- Th2MoTc2CoSi4(103) surface in Ibam: r²SCAN work function Φ 4.04 eV
- ordered MgHf0.25Ti0.75N2(221) surface in C2/m: the study of adsorption in HSE06+D4 (starting from r2SCAN+rVV10's structures) adsorption energy E_ads of CO calculated using HSE06 with the D4 dispersion correction -0.93 eV
- Cu3Sc2AlO6 in C2/m: r²SCAN modulus of rigidity (G) 59 GPa, Young's modulus E 158 GPa
- InSbSe3 in R-3: r2SCAN+rVV10 modulus of rigidity (G) 16 GPa, Young's modulus E 45 GPa
- CoGeTe in Pbca: r²SCAN magnetic moment 0.00 μ_B/atom
- Cs16Ag7Bi8RhCl48 in Fm-3m: HSEsol calculated band gap including spin-orbit coupling 1.70 eV, density 4.31 g/cm3, E_hull (compound itself excluded from the hull) 13 meV/atom
- Ni2VSn in Cmcm: r²SCAN E_hull (compound itself excluded from the hull) 164 meV/atom, electronic DOS g(EF) 0.51 per eV per atom
- La7Ni8InO16(O2)8 in P1: r2SCAN+U K0 95 GPa
- Ra2As(01-12) surface in P-3m1: r2SCAN+rVV10 work function Φ 2.24 eV
- Al6Ge5 in R-3c, (21-31) surface: r²SCAN γ_surf 0.84 J/m2
- Zn2AuGaTe4 in I-42m: HSEsol atomic volume 28.4 A^3/atom
- Ir8Zn4GaSi3 in P4/mmm, H interstitial: r²SCAN Eb of one added H atom -0.43 eV, ΔV_rel(H_i) 3.8 Å³, H-induced change in net cell magnetic moment (one atom added) 0.00 μB
- WAlB in I41/amd: r²SCAN K0 245 GPa
- CaHgO2 in R-3m: HSE06 calculated direct band gap 4.25 eV, calculated band gap including spin-orbit coupling 3.74 eV
- PbMn8Si15O40 in P-1: r2SCAN+U (remark: the magnetic order is undecided) largest local moment 4.19 μB, magnetization 0.00 T, min(E_non-FM) − EFM -2.7 meV per magnetic atom
- Al3AsSe3 in Cmc21: r2SCAN+rVV10 K0 49 GPa